Simulation summary

Calculations on N vacancy in wurtsalt ZnZrN2 (P3m1) (site 1c at 2/3 1/3 0.19) with r2SCAN with HSE06 band edges (remark: further charges may be stable) yield an E(3+/2+) - E_VBM of 0.75 eV, an E_CBM - E(3+/2+) of 2.46 eV, an E(2+/1+) - E_VBM of 0.87 eV, an E_CBM - E(2+/1+) of 2.34 eV, an E(1+/0) - E_VBM of 2.48 eV and an E_CBM - E(1+/0) of 0.72 eV.
With hybrid DFT (HSE06), we obtain for Al on Hf's site next to Si on Hf's site in monoclinic HfO2 (P21/c) (remark: some electrons of Al_Hf–Si_Hf(-3) may be the host's own) an E(1−/3−) - E_VBM of 5.25 eV and an E_CBM - E(1−/3−) of 0.44 eV.
Calculations on the O self-interstitial in K3SeO4F (I4/mcm) with DD-RSH-CAM yield an E(2+/1+) - E_VBM of 1.21 eV, an E_CBM - E(2+/1+) of 8.39 eV, an E(1+/0) - E_VBM of 3.54 eV, an E_CBM - E(1+/0) of 6.05 eV, an E(0/1−) - E_VBM of 6.32 eV and an E_CBM - E(0/1−) of 3.28 eV.
With DD-RSH-CAM, we obtain for the F self-interstitial in Hf2Na5F13 (C2/m) (remark: further charges may be stable) an E(1+/0) - E_VBM of 2.35 eV, an E_CBM - E(1+/0) of 11.20 eV, an E(0/1−) - E_VBM of 5.30 eV and an E_CBM - E(0/1−) of 8.25 eV.
With hybrid DFT (HSE06), we obtain for a Li substitutional on Mg in HfMgN2 (I41/amd) an E(0/1−) - E_VBM of 0.00 eV and an E_CBM - E(0/1−) of 1.78 eV.
With r2SCAN with HSE06 band edges, we obtain for a H interstitial defect in Zn3MgO4 (Cm) an E(1+/0) - E_VBM of 3.02 eV and an E_CBM - E(1+/0) of 0.05 eV.
With r2SCAN+rVV10 with HSE06 band edges, we obtain for a Mg substitutional on Ga in GaAgSiSe4 (I-4) an E(0/1−) - E_VBM of 0.14 eV and an E_CBM - E(0/1−) of 2.50 eV.
Calculations on a Ta interstitial defect in IGZO (R3m) with DD-RSH-CAM yield an E(5+/3+) - E_VBM of 3.55 eV and an E_CBM - E(5+/3+) of 0.92 eV.
Calculations on a C substitutional on O in calcium dioxide (C2/c) with r2SCAN with HSE06 band edges (remark: further charges may be stable) yield an E(2+/0) - E_VBM of 1.59 eV and an E_CBM - E(2+/0) of 3.72 eV.
With hybrid DFT (HSE06), we obtain for the Nb self-interstitial in NbAu3Te4 (P-43m) an E(2+/1+) - E_VBM of 0.16 eV, an E_CBM - E(2+/1+) of 1.42 eV, an E(1+/0) - E_VBM of 1.09 eV, an E_CBM - E(1+/0) of 0.49 eV, an E(0/1−) - E_VBM of 1.27 eV and an E_CBM - E(0/1−) of 0.31 eV.
With DFT (r2SCAN), we obtain for a Ca substitutional on Al paired with an Y substitutional on Al in corundum (aluminum(III) oxide) an E(2+/1+) - E_VBM of -0.24 eV, an E(1+/0) - E_VBM of 0.02 eV and an E(0/1−) - E_VBM of 0.63 eV.
Calculations on the O self-interstitial in low quartz (silicon(IV) oxide) with hybrid DFT (HSE06) yield an E(1+/0) - E_VBM of 1.12 eV, an E_CBM - E(1+/0) of 6.67 eV, an E(0/1−) - E_VBM of 4.13 eV, an E_CBM - E(0/1−) of 3.65 eV, an E(1−/2−) - E_VBM of 4.56 eV and an E_CBM - E(1−/2−) of 3.22 eV.
Calculations on a Mg substitutional on In in In2Se2S (C2/m) (lattice site 4i, frac. coords [0.34, 0, -0.0]) with r2SCAN+rVV10 with HSE06 band edges (remark: further charges may be stable; The perfect crystal gains by a distortion that a defect or a carrier set off in another calculation, so it is probably unstable at 0 K, and these numbers are for the undistorted form) yield an E(0/1−) - E_VBM of 0.51 eV and an E_CBM - E(0/1−) of 1.48 eV.
With hybrid DFT (HSE06), we obtain for a vacancy of Ga next to a vacancy of O in beta-Ga2O3 (C2/m) (remark: v_Ga–v_O can rearrange into a lower defect) an E(0/1−) - E_VBM of 1.84 eV and an E_CBM - E(0/1−) of 2.35 eV.
Calculations on Ti on Ta's site in monoclinic RbTaO3 (C2/m) (site 4h at 0 0.19 0.5) with r2SCAN with HSE06 band edges yield an E(0/1−) - E_VBM of 1.29 eV, an E_CBM - E(0/1−) of 3.84 eV, an E(1−/2−) - E_VBM of 4.78 eV and an E_CBM - E(1−/2−) of 0.35 eV.
With DD-RSH-CAM, we obtain for the Be self-interstitial in BeCN2 (I-4m2) an E(2+/0) - E_VBM of 2.35 eV and an E_CBM - E(2+/0) of 4.12 eV.